Calculations on Zn<sub>2</sub>PI (space group R3m, no. 160) with SevenNet-0+D3(BJ) (machine-learned potential) (remark: without LO-TO splitting) yield a highest phonon wavenumber at q = 0 (without LO–TO splitting) of 330 cm-1.
Calculations on Sn<sub>3</sub>Te<sub>2</sub> (space group P2<sub>1</sub>/m, no. 11) with MACE-MPA-0 (machine-learned potential) (remark: without LO-TO splitting) yield a highest phonon wavenumber at q = 0 (without LO–TO splitting) of 116 cm-1.